{"formula": "Cd11Sr2C13N26", "sg": "P-1", "case": "closely spaced dopants", "xc": "r²SCAN", "pair interaction energy (negative = attractive) [eV]": 0.015}
{"formula": "rock-salt CdSe", "case": "Cu replacing Cd (Cu_Cd), 1 of 16 replaced", "xc": "HSE06", "remark": "doubtful: it includes the strain energy of another functional's geometry", "energy of substitution [eV]": 1.65}